Computed values

PdRu3Sc4 (P4/mmm), neutral vacant Ru site (Va_{Ru}) (site 1 of 3), 32-site supercell by r²SCAN-L -> density of states within about 0.4 eV of the Fermi level 0.578 states/eV per atom
InCuAu (I4/mmm), (001) slab, slab thickness = 6.8 Å by r²SCAN+SOC -> work function 4.29 eV
Al7Ni3CoRh3 (P1), neutral vacant Ni site (Va_{Ni}) (next to 8 Al, 2 Co and 4 Rh), supercell size: 28 atoms, reference: pure elements by DFT (r2SCAN) -> defect formation energy 0.95 eV
NiTa2O6 (P42/mnm), C substituting for Ni, 1 in 4 by hybrid DFT (HSE06) -> theoretical widest gap near the Fermi level 4.372 eV, theoretical gap between filled and empty levels 4.372 eV, net spin moment of the cell 6 μB, largest spin moment on one atom 1.775 μB
BaSr2AlO4F (I4/mcm), Zn substituting for Al, 1 in 4 by DFT (r2SCAN) -> net spin moment of the cell 1 μB, largest spin moment on one atom 0.199 μB
SiBiSe3 (R-3), Al substituting for Si, 1 in 6 by r²SCAN+rVV10 -> substitution energy -0.11 eV
Hg2AgBSe4 (I-4), Sb dopant on a Hg site (Sb_{Hg}) (site 1 of 2), 1 of 8 replaced by hybrid DFT (HSE06) (remark: doubtful: it includes the strain energy of another functional's geometry) -> substitution energy 1.94 eV
Mn5Si (P4/mmm) by DFT-PBEsol -> lattice constant a 2.721 Å, lattice constant c 8.527 Å, density 7.966 g/cm³, mean distance to the nearest neighbour 2.388 Å, shortest distance between two atoms 2.384 Å
Cu7Ag3 (P4/mmm), (110) slab, slab thickness = 8.0 Å by r²SCAN+rVV10 -> surface energy 1.65 J/m2
Al2NiO4 (I41/amd), Zn dopant on a Ni site (Zn_{Ni}), 1 of 4 replaced by AM05 -> density of states within about 0.4 eV of the Fermi level 0.350 states/eV per atom, spin polarisation near the Fermi level -99.90 %, net spin moment of the cell 6 μB, largest spin moment on one atom 1.598 μB
VTi2CN2 (I4mm), neutral vacant vanadium site (Va_{V}), supercell size: 30 atoms, reference: pure elements by vdW-DF-cx (remark: doubtful: it includes the strain energy of another functional's geometry) -> defect formation energy 2.75 eV
AuCo4Nb (F-43m) by DFT (r2SCAN) -> density of states within about 0.4 eV of the Fermi level 0.995 states/eV per atom, spin polarisation near the Fermi level -52.94 %, largest spin moment on one atom 1.812 μB
AlSc2Si2 (C2/m), Ge dopant on a Si site (Ge_{Si}), 1 of 12 replaced by r²SCAN+rVV10+SOC -> density of states within about 0.4 eV of the Fermi level 0.442 states/eV per atom
NiAgCu3 (R3m) by DFT-PBEsol -> bulk modulus 164 GPa
BaSrZnAs2 (Cmc21), neutral Sr-on-Ba antisite, 30-atom cell by HISS -> theoretical widest gap near the Fermi level 1.372 eV, theoretical gap between filled and empty levels 1.372 eV
AgMgBaGe2 (I-4m2), (100) slab, slab thickness = 6.8 Å by r²SCAN+SOC (remark: doubtful: it includes the strain energy of another functional's geometry) -> surface energy 0.95 J/m2
Cr3MoFe2 (Amm2) by SCAN+rVV10 (remark: doubtful) -> density of states within about 0.4 eV of the Fermi level 0.568 states/eV per atom, spin polarisation near the Fermi level 9.58 %, largest spin moment on one atom 2.416 μB
CrTa2Se6 (C2/m) by rVV10 -> density of states within about 0.2 eV of the Fermi level 0.359 states/eV per atom, spin polarisation near the Fermi level -40.45 %, shear modulus (Hill average) 17.77 GPa, Young's modulus (Hill average) 45.75 GPa, largest spin moment on one atom 2.536 μB, Poisson's ratio (Hill average) 0.288
FeCo (P-6m2), neutral vacant Co site (Va_{Co}), 36-site supercell by BEEF-vdW -> density of states within about 0.4 eV of the Fermi level 1.284 states/eV per atom, spin polarisation near the Fermi level -62.65 %, net spin moment of the cell 74.8 μB, largest spin moment on one atom 2.558 μB
Cu5Ta (P4/mmm) by ADP (force field) -> volume 12.9 Å³/atom
Ag8SbP2 (C2/m) by hybrid DFT (HSE06) (remark: doubtful: it includes the strain energy of another functional's geometry) -> energy of formation 0.10 eV/atom
BiCr4Se8 (R-3m), neutral B interstitial defect (B_{i}), 26-site supercell by hybrid DFT (HSE06) -> net spin moment of the cell 23.24 μB, largest spin moment on one atom 3.299 μB
Ba2H3Br (P-3m1), O substituting for H (12-fold site), 16.7% O by LDA (VWN) (remark: doubtful: the moment doesn't fit the electron count, so bands are partly filled on this k-mesh) -> net spin moment of the cell 0.838 μB, largest spin moment on one atom 0.461 μB
ordered ZnSe0.125Te0.875 (Cm) by hybrid DFT (HSE06) -> theoretical widest gap near the Fermi level 1.972 eV, theoretical gap between filled and empty levels 1.972 eV
β-GaS (P63/mmc), Si substituting for S, 1 in 16 by PET-OMat-S+D3(BJ) (machine-learned potential) -> substitution energy 3.56 eV
Ga2SSeTe (Cm) by r²SCAN+D3(BJ)-ATM+SOC -> hole mass (harmonic mean over directions) 0.703 m_e
L12 Ni3Ge (Pm-3m), Be dopant on a Ge site (Be_{Ge}), 1 of 8 replaced by DFT (r2SCAN) -> lattice constant a 3.518 Å, mean distance from the doped site to its 12 nearest neighbours 2.447 Å, change in volume per atom -1.246 %
NiCa4O6 (R-3c), Pd dopant on a Ni site (Pd_{Ni}), 1 of 4 replaced by hybrid DFT (HSE06) (remark: doubtful: it includes the strain energy of another functional's geometry) -> substitution energy 0.95 eV
BeAs2 (P21/c) by hybrid DFT (HSE06) -> theoretical widest gap near the Fermi level 1.421 eV, theoretical gap between filled and empty levels 1.421 eV
InGaAs2 (R-3m) by DFT (LDA) -> density of states within about 0.2 eV of the Fermi level 0.552 states/eV per atom, mean Fermi velocity 7.849 10⁵ m/s
Hf4CuZn (P4/mcc), (101) surface, 7.9 Å film by DFT (r2SCAN) -> mean distance to the nearest neighbour 2.673 Å, distance between the film's outermost nuclei 6.344 Å, shortest distance between two atoms 2.435 Å
Mo5V3N8 (P2/m), neutral vanadium antisite on the Mo site (site 1 of 4), 32-site supercell by MS-PBEl -> density of states within about 0.4 eV of the Fermi level 0.326 states/eV per atom